Simulation summary

With r2SCAN, we obtain for Sc4PTe2Se [P2/m] a shear modulus of elasticity of 50.3 GPa, a Young modulus of 124 GPa, a Poisson ratio (ν) of 0.24, a theoretical density of 5.05 g/cm³, a bulk modulus B of 78.7 GPa and a universal anisotropy of 0.48.